DFT results

[HSE06-D3(BJ)//r2SCAN+rVV10] SrF2(111) slab, reaction Sr* + F* + SiI4(g) → SrI* + SiFI3(g) at a top Sr atom (originally bonded to 7 F), periodic surface cell, 1.29 nm² in area (remark: not checked against measurements): energy of reaction for ligand uptake = -0.89 eV
[r2SCAN+rVV10] unpassivated Ge(100) p(2×2) surface with buckled dimers, reaction AlCl3 → AlCl2* + Cl* (dissociative adsorption), slab model with a 1.28 nm² lateral cell (remark: the saddle may be that of another motion): ZPE shift of the forward reaction barrier, from the adsorbed state = -0.01 eV, ZPE correction to the transition state energy, referenced to the separated reactants = 0.02 eV
[r2SCAN+rVV10] one carbon atom on suspended defect-free monolayer 1H-MoS2, at the TS for diffusion through the layer (remark: bonds of the sheet break open): highest harmonic vibrational frequency of the guest (sheet fixed) = 1036 cm⁻¹, 2nd highest harmonic wavenumber of the guest with the sheet frozen = 572 cm⁻¹, harmonic vibrational frequency of the guest, 3rd highest, sheet atoms fixed, negative = imaginary = -297 cm⁻¹
[r2SCAN+rVV10] antiparallel bilayer of ZnBr2 in the CdI2 structure undergoing interlayer sliding from AbC AcB to AbC BaC stacking, site order: bottom to top, uppercase = anion (remark: not checked against measurements): change in the electrostatic potential jump, upper minus lower vacuum = -1.6 mV, switchable out-of-plane polarization P_2D (half the absolute change in dipole per area) = 0.007 pC/m, interlayer binding energy Eb = 12.72 meV/Å^2, monolayer 2D elastic constant C11 = 43.5 N/m, monolayer 2D elastic constant C12 = 16.7 N/m